Calculated properties

Task: estimate the GGA-PBEsol result for the band of the bend of SiH bonded to three Si (2 modes per cell) at the reacting site before the step Cl* + H* → HCl(g) (at the two atoms of one dimer (Si-Cl and Si-H)) on (2×1)-reconstructed Si(001) with all other surface sites left bare (cell covering 2.4 square nanometres) (remark: not checked against measurements).
Answer: integrated IR absorption intensity per cell, polarised along the surface normal 1.3 km/mol